Computed values

Crystal, Space group, System, Theory, Remark, Result, measured
SrMgAg5, I-4m2, -, PET-OMAD-S (machine-learned potential), -, lowest optical phonon at the zone centre (negative if imaginary) 62.63 cm⁻¹, -
Lu3As2Bi, "P-3m1, No. 164", -, DFT-r2SCAN, -, lowest optical phonon at the zone centre (negative if imaginary) 70.75 cm⁻¹, -
Ca3GaN3, P4/mmm, -, DFT-HSE06, -, lowest optical phonon at the zone centre (negative if imaginary) 111.5 cm⁻¹, -
wurtzite magnesium selenide, -, "biaxial ε∥ = +2%, (0001) plane", PBEsol+D3(BJ), -, lowest optical phonon at the zone centre (negative if imaginary) 55.69 cm⁻¹; mean electronic relative permittivity 4.756; long-wavelength refractive index (mean over directions) 2.181; birefringence (extraordinary less ordinary index) 0.045, "unstrained MgSe (phase not stated): refractive index = 2.42 (at 589 nm); unstrained MgSe (rock salt, Fm-3m): electronic permittivity = 5.9"
TiOsCoGa, "F-43m, No. 216", -, DFT-HSE06, -, lowest optical phonon at the zone centre (negative if imaginary) 217.4 cm⁻¹, -
TiV2Mo, "Fm-3m, No. 225", -, DFT (LDA), -, lowest optical phonon at the zone centre (negative if imaginary) 175.2 cm⁻¹, -
ordered Sc0.5Ga0.5N, "R-3m, No. 166", -, DFT-r2SCAN, "doubtful: the pseudopotential, basis or grid may have caused an error", lowest optical phonon at the zone centre (negative if imaginary) 130.4 cm⁻¹, -
CaSiP2O8, C2/m, -, DFT-PBEsol, -, lowest optical phonon at the zone centre (negative if imaginary) 23.42 cm⁻¹; mean electronic relative permittivity 2.939; long-wavelength refractive index (mean over directions) 1.714, -
NaPbSeI, "R3m, No. 160", -, PET-MAD-S 1.6 (machine-learned potential), -, lowest optical phonon at the zone centre (negative if imaginary) 50.98 cm⁻¹; mean lattice thermal conductivity at 300 K 0.880 W/(m K); lattice thermal conductivity across the c axis at 300 K 1.002 W/(m K); lattice thermal conductivity along the c axis at 300 K 0.637 W/(m K); mean lattice thermal conductivity at 300 K with a single isotope of each element 0.882 W/(m K), -
Sn2PbGeSe2Te2, "Pm, No. 6", "biaxial ε∥ = +0.8%, (001) plane", r2SCAN+rVV10, -, lowest optical phonon at the zone centre (negative if imaginary) 24.26 cm⁻¹, -
Li3PSe3S, "Cm, No. 8", -, DFT-r2SCAN, -, lowest optical phonon at the zone centre (negative if imaginary) 64.18 cm⁻¹, -
MnPt8, "I4/mmm, No. 139", -, DFT-r2SCAN, -, lowest optical phonon at the zone centre (negative if imaginary) 93.24 cm⁻¹, -
Sn5GeSe6, "C2/m, No. 12", -, DFT-PBEsol, -, lowest optical phonon at the zone centre (negative if imaginary) -38.37 cm⁻¹, -
scheelite SrWO4, I41/a, -0.75% uniaxial strain along [110], DFT-r2SCAN, -, lowest optical phonon at the zone centre (negative if imaginary) 74.01 cm⁻¹; mean electronic relative permittivity 3.350; long-wavelength refractive index (mean over directions) 1.830, "unstrained SrWO4 (I41/a): refractive index = 1.8719 (at 589 nm, along c)"
strontium thioaluminate, "I422, No. 97", "biaxial ε∥ = -1.6%, (110) plane", DFT-r2SCAN, -, lowest optical phonon at the zone centre (negative if imaginary) 62.78 cm⁻¹; mean electronic relative permittivity 4.277; long-wavelength refractive index (mean over directions) 2.068, -
SrSnN2, "I-42d, No. 122", -, PET-OMat-S+D3(BJ) (machine-learned potential), -, lowest optical phonon at the zone centre (negative if imaginary) 117.4 cm⁻¹, -